| Formula | Space group | Functional | Volume [Å³/atom] |
|---|---|---|---|
| LaZnAl2Si | I4mm | PBEsol | 18.9 |